First-principles data

With r2SCAN, we obtain for a neutral Pd vacancy (site 2 of 3) in La2Pd4NiSb3 (space group P-4m2) (30-atom cell) a DOS near EF (about ±0.4 eV) of 0.779 states/eV per atom.

Calculations on Ba2NiN2(001) (space group I4/mmm, #139) (12.6 Å thick film) with BEEF-vdW yield a total magnetic moment per atom of 0.40 μ_B/atom.